mTASK predicts that Zn4S2SeTe in P-4m2 has an electron effective mass of 0.21 m_e.
DFT-r2SCAN gives CrGeF6 in No. 148 an electron effective mass of 2.10 m_e.
DFT-r2SCAN gives BaCd2O3 in No. 164 an electron effective mass of 0.26 m_e.
DFT (LDA) predicts that Cd2HgMgSSe3 in Pm has an electron effective mass of 0.06 m_e.
DFT-HSE06 predicts that In2GaP2Sb in No. 8 has an electron effective mass of 0.06 m_e.
MGGAC gives LaIrPoO6 in P312 an electron effective mass of 1.38 m_e.
DFT-PBEsol gives BaCaSn3O8 in No. 8 an electron effective mass of 0.36 m_e.
r2SCAN+D3(BJ)-ATM+SOC predicts that ordered RbAuSe0.5Te0.25S0.25 in No. 44 has an electron effective mass of 0.46 m_e.
DFT-HSE06 predicts that BeOsSn in No. 107 has an electron effective mass of 0.44 m_e.
DFT-PBEsol predicts that ordered Mg0.5Cd0.5S0.5Se0.5 in No. 156 (at 1.5 GPa) has an electron effective mass of 0.16 m_e.
DFT-r2SCAN gives ordered AlAs0.6Sb0.4 in No. 160 (remark: doubtful) an electron effective mass of 0.13 m_e.
DFT (LDA) predicts that Rb2Pt in Fm-3m has an electron effective mass of 0.60 m_e.
DFT-PBEsol predicts that Li3PSe4 in No. 215 has an electron effective mass of 0.74 m_e.
rVV10 gives Ga5Al3TeSe7 in P3m1 (remark: doubtful: the gap is so narrow that the bands may be inverted) an electron effective mass of 0.10 m_e.
MVS gives Ca2AgAlTe4 in I-42m (remark: doubtful) an electron effective mass of 0.28 m_e.
PBEsol+SOC gives NaAg3TiS4 in No. 215 an electron effective mass of 0.55 m_e.